β-Si₃N₄(0001), bare and reconstructed, recoil ejection of Si from the surface, 25° off-normal (outward) kick at a random open azimuth on the Si atom 0.66 Å under the highest atom, 3-fold Si-N bonded to the surface, 1.50 nm² surface cell at 0 K
functional: r²SCAN
mean length of its Si-N bonds to the surface (before the kick): 1.70 Å
Bader charge of the kicked Si (before the kick): 2.90 e
mean Bader charge of the N bonded to it (before the kick): -2.22 e